Computed values

ordered Rb₀.₅Na₀.₅FeCl₄ (C2/m, #12) | HSE06 | theoretical smallest valence-to-conduction band separation at the same k-point: 3.70 eV
Ag3BiSe3 (R-3) | r2SCAN | Eg (r2SCAN, no SOC): 1.11 eV
Ga₃PdSr₂ (Pmm2, #25) | r2SCAN | reflectivity for light of wavelength 450 nm: 46 % | reflectivity for light of wavelength 550 nm: 62 % | reflectivity for light of wavelength 633 nm: 61 % | reflectivity for light of wavelength 650 nm: 60 %
AlCoFe₂ (P4mm, #99) | r2SCAN | magnetic moment: 0.0 μB per atom
Fr₃RbS₂ (P4̄m2, #115) | r2SCAN+rVV10 shifted to the HSE06 gap | zero-frequency electronic refractive index: 1.92 | high-frequency relative permittivity: 3.69 | 589 nm refractive index: 2.02 | Δn(λ → ∞): 0.000 | double refraction for 589 nm light: 0.001 | direct absorption edge (α = 1 μm⁻¹): 3.04 eV
AgPd (Pmmn, #59) | r2SCAN | ρ × λ (worst axis): 13.8 ×10⁻¹⁶ Ω m²
Mn₂O₆Pd (P3̄1m, #162) | r2SCAN+U+rVV10 | elastic modulus c11: 354 GPa | elastic modulus c12: 79.2 GPa | elastic modulus c13: 21.7 GPa | elastic modulus c33: 45.7 GPa | elastic modulus c44: 13.6 GPa | elastic modulus c15: 9.3 GPa
Sc4SiSe2S (P2/m) | r2SCAN | ρ × λ (worst axis): 25.2 ×10⁻¹⁶ Ω m²
Y2Mn3Si5 (Cm) | r2SCAN | ρ × λ (worst axis): 76.2 ×10⁻¹⁶ Ω m² | spin polarization P of the electric current: -11 %
HfN₄TaTi₂ (P2/m, #10) | r2SCAN | hafnium 5d occupation number per atom: 2.4 | occupied Hf 5d band centre relative to EF: -5.14 eV | titanium 3d occupation number per atom: 2.5 | occupied Ti 3d band centre relative to EF: -3.82 eV | tantalum 5d occupation number per atom: 3.3 | occupied Ta 5d band centre relative to EF: -4.72 eV
CoIrPtTi (Pmmm, #47) | r2SCAN | shear modulus μ: 132 GPa | Young's modulus: 335 GPa | Poisson coefficient: 0.27 | D_calc: 14.9 g/cm3 | bulk modulus (K): 241 GPa | elastic anisotropy index Aᵁ: 0.58
Ba₂O₆TaTi (Immm, #71) | HSE06 | theoretical smallest valence-to-conduction band separation at the same k-point: 1.45 eV | theoretical energy gap including spin-orbit interaction: 1.27 eV
Au₃GeNa (Pa3̄, #205) | r2SCAN | Vzz at the Na nucleus: 0.24 ×10²¹ V/m² | Na quadrupolar asymmetry parameter ηQ: 0.00 | magnitude of the Na quadrupole coupling constant: 0.602 MHz | maximum sodium nuclear quadrupole resonance (NQR) frequency: 0.301 MHz | Vzz at the Ge nucleus: 3.70 ×10²¹ V/m² | Ge quadrupolar asymmetry parameter ηQ: 0.00
C₁₄H₁₂S₆ (C2/c, #15) | r2SCAN+rVV10 shifted to the HSE06 gap | zero-frequency electronic refractive index: 1.98 | high-frequency relative permittivity: 3.91 | 589 nm refractive index: 2.07 | Δn(λ → ∞): 0.629 | double refraction for 589 nm light: 0.779 | V-number: 11
In3GaO6 (R-3) | r2SCAN | indium 5s occupation number per atom: 0.5 | occupied In 5s band center relative to the valence band maximum: -4.49 eV | indium 5p occupation number per atom: 0.7 | occupied In 5p band center relative to the valence band maximum: -2.77 eV | gallium 4s occupation number per atom: 0.5 | occupied Ga 4s band center relative to the valence band maximum: -5.35 eV
Gd2W3O12 (Pbcn) | r2SCAN | Bader volume averaged over Gd sites: 15.2 Å³ | Bader volume averaged over W sites: 12.1 Å³ | Bader volume averaged over O sites: 19.9 Å³
Nb3NiAl3Si2 (P-62m) | r2SCAN | formation energy from the elements: -0.6 eV per atom
bismuth selenide iodide (P2₁/m, #11) | r2SCAN shifted to the HSE06 gap with spin–orbit coupling | theoretical absorption onset relative to the band gap: 0.18 eV | direct absorption edge (α = 10 μm⁻¹): 1.65 eV | optical absorption coefficient for vertical transitions at a wavelength of 589 nm: 20 per μm | theoretical maximum power conversion efficiency of a 0.5 μm thick solar cell from direct absorption: 27.1 %
CuGaTe2 (P3m1) | HSE06 | theoretical Eg: 0.0 eV; vs measured: CuGaTe2 (chalcopyrite, I-42d): band gap = 1.18 eV
BiLaPd (P6₃mc, #186) | r2SCAN+rVV10 | magnitude of the Pd quadrupole coupling constant: 61.7 MHz | maximum palladium nuclear quadrupole resonance (NQR) frequency: 18.5 MHz | Vzz at the Bi nucleus: 3.31 ×10²¹ V/m² | Bi quadrupolar asymmetry parameter ηQ: 0.00 | magnitude of the Bi quadrupole coupling constant: 33.7 MHz | maximum bismuth nuclear quadrupole resonance (NQR) frequency: 5.62 MHz
GeTaV (P6̄2m, #189) | r2SCAN | germanium 4p occupation number per atom: 3.1 | occupied Ge 4p band centre relative to EF: -4.06 eV
O₁₂Sc₂Se₄Zn (Pc, #7) | r2SCAN | slope of Eg versus pressure: -6.5 meV/GPa | theoretical band-gap deformation potential dE_g/d ln V: 0.26 eV | theoretical direct-gap volume deformation potential aV: -0.03 eV | bulk modulus (K): 39.8 GPa
HfInPt (P6̄2m, #189) | r2SCAN | formation energy from the elements: -0.9 eV per atom
C₃H₆BrLiN₂ (P2₁/c, #14) | r2SCAN+rVV10 | E_above_hull: 216 meV/atom | energy of cohesion: 4.13 eV per atom | D_calc: 1.72 g/cm3